LiAsNF (R3m) / PBE+D3(BJ) / a-axis lattice constant: 2.990 angstrom / unit-cell edge length c: 18.83 angstrom / density: 3.926 g/cm3 / mean nearest-neighbour (NN) spacing: 1.890 angstrom
B2 FeRh (Pm-3m), -4.5% biaxial strain in the (001) plane, other dimensions held / PET-OMat-S (machine-learned potential) / energy relative to the unstrained structure: 36.82 meV/atom / mean in-plane stress (negative in compression): -13.66 GPa
ordered HgS0.5Se0.5 (P-4m2) / PET-OMAD-S (machine-learned potential) (remark: without LO-TO splitting) / highest Γ-point phonon frequency: 226 cm-1
PbVCSn (P3m1), under 12 GPa / DFT (PBE) / D(E) averaged from about 0.2 eV below to about 0.2 eV above E_F: 0.754 states/eV per atom
Ru3VZr2Si3 (Amm2) / SevenNet-0 (machine-learned potential) / bulk modulus K: 185 GPa
HfSn2Te4Se2, isolated sheet / rSCAN / D(E) averaged from about 0.2 eV below to about 0.2 eV above E_F: 0.254 states/eV per atom
Cr4S3OBr4, isolated sheet, +1% in-plane biaxial strain / DFT (PBEsol) / total magnetic moment per atom: 1.00 Bohr magnetons per atom
MoVSe4 (P-6m2) / DFT (LDA) (remark: doubtful: it includes the strain energy of another functional's geometry) / formation energy per atom: -0.73 eV/atom
Al2CuPd (P-3m1) / DFT (PBEsol) / formation energy per atom: -0.32 eV/atom
NbSrSbS6 (P312), uniaxially strained by -3% along [0001] / MACE-MPA-0 (machine-learned potential) / volume per atom: 25.6 Å³/atom
PbLi2NSb (P4/mmm) / RPBE / D(E) averaged from about 0.2 eV below to about 0.2 eV above E_F: 0.735 states/eV per atom
CoW7 (Im-3m) / MACE-MPA-0 (machine-learned potential) / formation energy per atom: 0.12 eV/atom
SiO2 (P6_222), uniaxially strained by +2% along [0001] / DFT (r2SCAN) / average electron effective mass: 0.52 m₀; vs experiment: SiO2 (amorphous): electron mass 0.5 m_e (film, tunnelling effective mass, thermally grown thin oxide, Fowler-Nordheim tunnelling)
Fe2OF3 (Cmcm) / DFT (PBE) (remark: not the ground state) / density: 4.231 g/cm3 / mean nearest-neighbour (NN) spacing: 2.002 angstrom / a-axis lattice constant: 7.073 angstrom / unit-cell edge length b: 6.640 angstrom / unit-cell edge length c: 6.175 angstrom / min. NN distance for Fe: 1.898 angstrom
SnPbPAs (R3m) / DFT (LDA) / volume per atom: 31.0 Å³/atom
NbFeBa2O6 (P4/mmm) / DFT (PBEsol) / formation energy per atom: -2.60 eV/atom
Ge7Si5 (Cm), -3.6% (001) biaxial strain / DFT (PBEsol) / volume per atom: 20.6 Å³/atom
Co3VN (Pm-3m), +1% (001) biaxial strain / DFT (PBE) / volume per atom: 10.7 Å³/atom
ordered Mg1.5Cd1.5CuO4 (Pmm2) / DFT (PBE) / volume per atom: 11.4 Å³/atom
ordered Sc0.6In0.4N (R-3m), -1.5% (0001) biaxial strain / MACE-MPA-0+D3(BJ) (machine-learned potential) / volume per atom: 11.5 Å³/atom
ordered Ga0.5Al0.5N (P4/mmm), +0.8% (001) biaxial strain / DFT (PBEsol) / calculated direct band gap: 2.019 eV
ReTe2 (Pa-3) / DFT (LDA) (remark: doubtful: it includes the strain energy of another functional's geometry) / energy relative to the 2H phase: -3.50 meV/atom
Li7AgO4 (P-43m) / DFT (PBE) / average electron effective mass: 0.54 m₀
tetragonal CaCl2, under 6 GPa / GW (G0W0 from PBE) / calculated direct band gap: 8.691 eV; vs experiment: CaCl2 (Pnnm) at ambient pressure: band gap 10.5 eV (single crystal, XPS and quantum yield)
SnCd2Ag4In (R-3m) / PET-OMAD-S (machine-learned potential) (remark: without LO-TO splitting) / highest Γ-point phonon frequency: 128 cm-1
AgK5Te3 (P-62m) / DFT (r2SCAN) (remark: without LO-TO splitting) / highest Γ-point phonon frequency: 142 cm-1
Ca2SrF6 (P-3m1) / PBE+D3(BJ) (remark: doubtful: it includes the strain energy of another functional's geometry) / formation energy per atom: -4.00 eV/atom
Al6Co2Pt (P4/mmm), under 4 GPa / DFT (PBEsol) / D(E) averaged from about 0.2 eV below to about 0.2 eV above E_F: 0.497 states/eV per atom
TlLaSSe (R3m) / DFT (PBE) / density: 6.037 g/cm3 / mean nearest-neighbour (NN) spacing: 3.028 angstrom / a-axis lattice constant: 4.360 angstrom / unit-cell edge length c: 22.77 angstrom / average of the 6 shortest interatomic distances from the La site: 2.969 angstrom
MoNbS3Se (P3m1) / PBE+D3(BJ) / D(E) averaged from about 0.4 eV below to about 0.4 eV above E_F: 0.363 states/eV per atom
Sn8AuCo (C222), lattice parameters set to PdAuSn8 values / DFT (r2SCAN) / mean nearest-neighbour (NN) spacing: 2.725 angstrom / average of the 8 shortest interatomic distances from the Co site: 2.706 angstrom
GeSi3C (Cm), biaxially strained by +3% in the (001) plane, cell otherwise fixed / DFT (PBEsol) / mean nearest-neighbour (NN) spacing: 2.102 angstrom / distance from silicon to the closest atom in its first coordination shell: 1.925 angstrom / longest Si–X distance (X = first-shell neighbor): 2.418 angstrom